Calculated properties

bare GaAs(110), surface Ga atom (bonded to 3 As, and to C of the adsorbate; 0.3 Å below the adsorbate-free surface's top heavy atom) beside intact adsorbed AlMe3, coverage 0.74 per nm² | HSE06 ΔSCF on r2SCAN+rVV10 geometries (remark: its lab check passed, but had no case like this; its calibration, in a metal, may not carry over) | Ga 2p3/2 BE (vs. E<sub>vac</sub> of the adsorbate-free surface, one-point calibration to experiment) 1121.47 eV
clean β-Ga<sub>2</sub>O<sub>3</sub>(010) surface, surface Ga atom (bonded to 5 O; 1.7 Å below the adsorbate-free surface's top heavy atom) beside the adsorbed product of the step TiCl4 → TiCl3* + Cl*, 0.73 nm⁻² coverage | r2SCAN ΔSCF on r2SCAN+rVV10 geometries (remark: its lab check passed, but had no case like this; the surface is metastable, as it has a lower form; its calibration, in a metal, may not carry over; the product may have lower forms) | Ga 2p3/2 BE (vs. E<sub>vac</sub> of the adsorbate-free surface, one-point calibration to experiment) 1123.88 eV